Computed values

- orthorhombic Cu2MgCl4 (space group Aem2, #39), under an applied pressure of 2 GPa: r²SCAN (remark: doubtful: this method may have relaxed the cell to another structure than the given one) theoretical lowest direct bandgap 1.831 eV
- PdS2Br6 (space group P-1), on the lattice of PdSe2Br6: rVV10 electron band mass 1.47 m₀
- hexagonal InGaO3 (space group P6_1, #169), -3% axial strain in the [0001] direction: GGA-PBEsol energy relative to the unstrained structure 3.382 meV/atom, applied uniaxial stress (σ > 0 for tension) -2.089 GPa
- orthorhombic Co5Ni7 (space group Cmmm, #65): r²SCAN average volume per atom 11 Å3/atom
- tetragonal Ti2FePt (space group P4/mmm, #123): mBEEF N(E) within ~0.2 eV of E_F 0.833 states/eV per atom, average electron speed at the Fermi level 2.734 10⁵ m/s
- tetragonal Ag4Bi3SbO4S4 (space group I4mm, #107): HSE theoretical lowest direct bandgap 1.702 eV
- tetragonal Hf5RhRu4 (space group P4/mmm, #123), +2% biaxial strain parallel to (001): r²SCAN average volume per atom 17 Å3/atom
- trigonal KIrO2 (space group P-3m1, #164): r²SCAN average volume per atom 13 Å3/atom
- CaMgGe (space group P-62m), +2.4% uniaxial strain along [0001], other dimensions held: GGA-PBEsol reflectance R at λ = 589 nm 60.98 %, refractive index at 589 nm 4.202, k (589 nm) 4.002, refractive index at 193 nm 0.760, k (193 nm) 1.768
- orthorhombic VCrB4 (space group Pmma, #51), at the lattice parameters of VWB4: r²SCAN v_L (polycrystal) 9.652 km/s, S-wave velocity of the polycrystalline material 6.226 km/s, Debye temperature from elastic constants 1006 K
- trigonal BaRhO6I (space group P312, #149): HSE (remark: doubtful: two programs disagree under PBEsol) theoretical lowest direct bandgap 3.788 eV
- Ba4O3 (space group R-3m): optB88-vdW N(E) within ~0.2 eV of E_F 0.364 states/eV per atom
- Ba4Mg4AsP3O2 (space group Amm2), -4.5% biaxial strain in the (010) plane, other dimensions held: r²SCAN mean in-plane stress σ_∥ (positive = tensile) -7.559 GPa
- trigonal Mg2Zn2SeTe3 (space group P3m1, #156): r²SCAN ρ 4.539 g cm⁻³, nearest-neighbor distance averaged over all atoms 2.614 Å, unit cell dimension a 4.352 Å, c-axis lattice parameter 14.30 Å, ⟨d_NN⟩ (Mg site, 3-fold coordination) 2.669 Å
- Pd2SbTe3 (space group P-3m1): r²SCAN single-crystal elastic constant C33 75.12 GPa, single-crystal elastic constant C44 29.91 GPa, Hill-averaged Poisson ratio 0.306, v_L (polycrystal) 3.424 km/s, S-wave velocity of the polycrystalline material 1.809 km/s, Debye temperature from elastic constants 206.9 K
- C18H16N2O4 (space group P-1), -1% biaxial strain in the (100) plane: HSE06+D3 distance from C to its farthest first-shell neighbor 1.474 Å